crystal, symmetry, system, theory, remark, result
Pt3Ge2, Pnma, -, RPBE, -, adsorption energy of H by RPBE -0.21 eV
(001) Pd5Au7 surface, C2/m, -, RPBE, -, adsorption energy of H by RPBE -0.28 eV
NaGdCu2P2, P-3m1, (0001) surface, RPBE, -, adsorption energy of H by RPBE 0.04 eV; adsorption energy of S by RPBE -0.45 eV; adsorption energy of H less that of S by RPBE 0.49 eV
scandium digermanide, Cmcm, -, RPBE, −0.13 eV on another face, adsorption energy of H by RPBE 0.17 eV
Fe6CoAl, P4/mmm, (001) surface, RPBE, -, adsorption energy of H by RPBE -0.308 eV; adsorption energy of CO by RPBE -1.58 eV; adsorption energy of H less that of CO by RPBE 1.28 eV
Pd6PtCu, Fm-3m, (111) surface, RPBE, -, adsorption energy of H by RPBE -0.47 eV; adsorption energy of O by RPBE 1.18 eV; adsorption energy of H less that of O by RPBE -1.66 eV
ZrGe2, Cmcm, "(021) surface, slab: large", RPBE, -, adsorption energy of H by RPBE 0.01 eV; adsorption energy of Cl by RPBE -1.14 eV; adsorption energy of H less that of Cl by RPBE 1.15 eV
(110) B20-type manganese monogermanide surface, -, -, RPBE, -, adsorption energy of H by RPBE -0.12 eV; adsorption energy of OH by RPBE -0.09 eV; adsorption energy of H less that of OH by RPBE -0.02 eV
Pd12Cu6Ga, R-3, (0001) surface, RPBE, -, adsorption energy of H by RPBE -0.48 eV; adsorption energy of OH by RPBE 0.58 eV; adsorption energy of H less that of OH by RPBE -1.06 eV
(001) Hf4TaN4 surface, I4/m, -, RPBE, -, adsorption energy of H by RPBE -0.335 eV
(11-21) ErIrPb surface, P-62m, -, RPBE, -, adsorption energy of H by RPBE -0.539 eV; adsorption energy of CO by RPBE -1.82 eV; adsorption energy of H less that of CO by RPBE 1.28 eV
(10-12) Fe2Co3Al surface, P-3m1, slab: large, RPBE, -, adsorption energy of H by RPBE -0.61 eV